Simulation summary

GGA-PBEsol gives TiTaRu2 [Fm-3m] a modulus of rigidity of 85 GPa and a Young's modulus E of 229 GPa.
r²SCAN gives Rb3KBa4Ti4Nb4O24 [Cm] a modulus of rigidity of 46 GPa and a Young's modulus E of 120 GPa.
GGA-PBEsol predicts that α-PbO2-type germanium dioxide [Pbcn] has a modulus of rigidity of 133 GPa and a Young's modulus E of 337 GPa. When GeO2 (amorphous) is measured, the Young's modulus is 43.1 GPa. When GeO2 (tetragonal, P42/mnm) is measured, the shear modulus is 150 GPa (isotropic average).
r2SCAN+rVV10 gives Hg2In2Se5 [C2] a modulus of rigidity of 15 GPa and a Young's modulus E of 39 GPa.
r²SCAN gives LaGaGeO5 [Pbam] a modulus of rigidity of 74 GPa and a Young's modulus E of 195 GPa.
LDA gives SrAlSn [P3m1] a modulus of rigidity of 33 GPa and a Young's modulus E of 79 GPa.
r²SCAN predicts that LiRu2Ir2Pd [P4/mmm] has a modulus of rigidity of 98 GPa and a Young's modulus E of 234 GPa.
GGA-PBEsol predicts that NbV3O [P4/mmm] has a modulus of rigidity of 98 GPa and a Young's modulus E of 257 GPa.
r²SCAN gives Sc4Nb5C4N5 [I4mm] a modulus of rigidity of 191 GPa and a Young's modulus E of 461 GPa.
r2SCAN+rVV10 gives Zn4Al4Sb3AsTe4 [Pm] a modulus of rigidity of 29 GPa and a Young's modulus E of 75 GPa.
r2SCAN+rVV10 predicts that DySBr [Pmmn] has a modulus of rigidity of 18 GPa and a Young's modulus E of 44 GPa.
r²SCAN gives Ti10Ge5Si [I422] a modulus of rigidity of 81 GPa and a Young's modulus E of 204 GPa.